Calculated properties

Cs₂ZrBr₅I (No. 107) by SevenNet-l3i5 (machine-learned potential) (remark: without LO-TO splitting) => highest optical phonon frequency at Γ 206 cm^-1
K₂TlAsCl₆ (No. 146) by PBEsol (remark: without LO-TO splitting) => highest optical phonon frequency at Γ 255 cm^-1
GeSi₈C (No. 160), external pressure of 4 GPa by MACE-MPA-0 (machine-learned potential) (remark: without LO-TO splitting) => highest optical phonon frequency at Γ 653 cm^-1
LiGeF₃ (No. 160) by PBEsol (remark: without LO-TO splitting) => highest optical phonon frequency at Γ 463 cm^-1
Y₂RuNiZn (No. 44) by HSE06 (remark: without LO-TO splitting) => highest optical phonon frequency at Γ 205 cm^-1
GaCl₂Br (No. 12) by PET-OMAD-S+D3(BJ) (machine-learned potential) (remark: without LO-TO splitting) => highest optical phonon frequency at Γ 425 cm^-1
InGa3N2As2 (R3m) by PET-OMat-S (machine-learned potential) (remark: without LO-TO splitting) => highest optical phonon frequency at Γ 516 cm^-1
Ge₄SSeTe₂ (No. 160), external pressure of 3 GPa by PBEsol (remark: without LO-TO splitting) => highest optical phonon frequency at Γ 230 cm^-1
KICl (No. 8) by r2SCAN (remark: without LO-TO splitting) => highest optical phonon frequency at Γ 279 cm^-1
BaMoSbO₆ (No. 149) by PBEsol (remark: without LO-TO splitting) => highest optical phonon frequency at Γ 681 cm^-1
Pt₃Au₆ZnHg₂ (No. 35), under biaxial strain of +1% in the (100) plane by PET-OMat-S (machine-learned potential) (remark: without LO-TO splitting) => highest optical phonon frequency at Γ 158 cm^-1
Cd₃Sn₃S₄Se₂ (No. 156), at the lattice parameters of Pb₃Sn₃S₄Se₂ by PBEsol (remark: doubtful: the cells may differ in a second way, such as a distortion that only some of them made, so their differences needn't come from the stated change; without LO-TO splitting) => highest optical phonon frequency at Γ 209 cm^-1
InSbGeTe₄ (No. 160), under biaxial strain of -2% in the (0001) plane by r2SCAN+rVV10 (remark: without LO-TO splitting) => highest optical phonon frequency at Γ 179 cm^-1
LuZrF₆ (No. 225) by SevenNet-0 (machine-learned potential) (remark: without LO-TO splitting) => highest optical phonon frequency at Γ 499 cm^-1
Rb₂CaMgBi₂ (No. 115) by PET-OMat-S (machine-learned potential) (remark: without LO-TO splitting) => highest optical phonon frequency at Γ 193 cm^-1
Al₄P₃As (No. 115), -1.6% uniaxial strain parallel to [100] by PBEsol (remark: without LO-TO splitting) => highest optical phonon frequency at Γ 464 cm^-1
Pd₅Sn (No. 12) by PBEsol (remark: without LO-TO splitting) => highest optical phonon frequency at Γ 220 cm^-1
AlB₂N₂P (No. 119) by PBEsol (remark: without LO-TO splitting) => highest optical phonon frequency at Γ 937 cm^-1
Zr₂CuSn (No. 123), at the lattice parameters of Ti₂CuSn by HSE06 (remark: without LO-TO splitting) => highest optical phonon frequency at Γ 300 cm^-1
MgScIrRh (No. 216) by r2SCAN (remark: without LO-TO splitting) => highest optical phonon frequency at Γ 312 cm^-1
LaSc₂Mg₃ (No. 123) by HSE06 (remark: without LO-TO splitting) => highest optical phonon frequency at Γ 263 cm^-1
half-Heusler HfIrSb by r2SCAN (remark: without LO-TO splitting) => highest optical phonon frequency at Γ 177 cm^-1
VIrGe (No. 216) by PET-OMAD-S (machine-learned potential) (remark: without LO-TO splitting) => highest optical phonon frequency at Γ 239 cm^-1
Ag₄Pt₂GaSi (No. 187) by PET-OMAD-S (machine-learned potential) (remark: without LO-TO splitting) => highest optical phonon frequency at Γ 297 cm^-1